Calculated properties

GGA-PBE run on ullmannite (NiSbS), (001) surface plane, slab thickness = 8.8 Å finished: work function = 4.46 eV
PET-OMat-S (machine-learned potential) run on rock-salt NaBr (space group Fm-3m), Te substituting for Br, 1 in 16 finished: substitution energy = 3.00 eV